First-principles data

crystal & space group & system & method & calculated band gap [eV] \\
\hline
MnNaO₂ & P-1 & -3% (001) biaxial strain & B3LYP & 4.03 \\
CsI₆PtRb & F-43m & - & HSE03 & 0.93 \\